Simulation summary

BaSb₃Sr (Pnna) / r2SCAN+rVV10 / theoretical band gap 0.0 eV
Ba2CoO4 (Pnma), (101) surface / r2SCAN (remark: on (101), next to Ba and O) / barrier to splitting gaseous H2 in r2SCAN 0.473 eV / barrier to splitting adsorbed H2 in r2SCAN 0.57 eV / transition-state energy for splitting H2 in r2SCAN 0.47 eV / energy of H2's fragments side by side in r2SCAN 0.13 eV